First-principles data

Compound & Symmetry & System & Theory & Remark & Result \\
\hline
δ-tungsten mononitride & P$\bar{6}$m2 & substitutional Ag on the W site, site fraction 1/18 & HSE12s & doubtful: the cell isn't fully relaxed & density of states within about 0.4 eV of the Fermi level 0.307 states/eV per atom \\
SnPb$_6$S$_7$ & R$\bar{3}$ & - & MACE-MPA-0 (machine-learned potential) & - & formation energy -0.5 eV/atom \\
In2AlAs3 & C2 & Hg substituting for In (site 3 of 3), 8.33% Hg & r2SCAN meta-GGA & - & lattice constant a 13.36 Å; lattice constant b 5.953 Å; lattice constant c 8.412 Å; mean distance from the doped site to its 4 nearest neighbours 2.634 Å; change in volume per atom -0.095 % \\
Al3NiTe4Br4 & P1 & - & rev-vdW-DF2 & - & density of states within about 0.4 eV of the Fermi level 0.246 states/eV per atom; spin polarisation near the Fermi level -2.71 %; largest spin moment on one atom 0.516 μB \\
Ga$_2$CaSr & Amm2 & (010) face, 6.2 Å thick film & DFT-LDA & doubtful: it includes the strain energy of another functional's geometry & surface energy 0.8 J/m2 \\
HRhS$_2$ & Pmn2$_1$ & ultrathin sheet, 1-layer & TM & - & ionization potential 5.5 eV \\
Nb$_3$TiCN$_3$ & Pm$\bar{3}$m & neutral vacancy on the C sublattice, 32-atom simulation cell & HSE06 hybrid DFT & - & density of states within about 0.4 eV of the Fermi level 0.359 states/eV per atom \\
Mo3InS3 & P63/m & - & r2SCAN meta-GGA & - & volume 21 Å³/atom \\
Li4Ba3Bi4 & C2/m & Ge substituting for Bi (6-fold site), 1 in 12 & HSE06 hybrid DFT & - & substitution energy 2.0 eV \\
AlScLa$_2$O$_6$ & R$\bar{3}$ & - & GGA-PBEsol & doubtful & hole mass (harmonic mean over directions) 1.011 m_e \\
Ni$_6$Sc$_2$Si & - & (0001)-oriented film, ~11 Å thick, indexed on the ordered crystal's axes, outermost Ni replaced by Fe & GGA-PBEsol & - & mean distance to the nearest neighbour 2.396 Å; height between the outermost atoms 8.959 Å; distance from a replaced site to the nearest atom of the rest of the film 2.343 Å \\
AlGa$_2$P$_3$ & I$\bar{4}$m2 & - & r2SCAN meta-GGA & - & mean electronic relative permittivity 8.662; long-wavelength refractive index (mean over directions) 2.943 \\
Cs2HgF6 & Fm-3m & - & HSE06 hybrid DFT & doubtful: the cells may be in different spin or electronic states, so their differences needn't come from the stated change & density of states within about 0.2 eV of the Fermi level 1.040 states/eV per atom \\
Ta$_3$BaK$_2$O$_9$ & P$\bar{3}$m1 & substitutional Zr on the Ta site (site 2 of 2), site fraction 1/6 & HSE06 hybrid DFT & doubtful: it includes the strain energy of another functional's geometry & substitution energy -2.2 eV \\
Zn$_4$SSe$_3$ & P3m1 & - & HSE06 hybrid DFT & - & computed smallest direct gap 2.447 eV \\
NbTaC & P3m1 & - & GGA-PBEsol & - & formation energy -0.6 eV/atom \\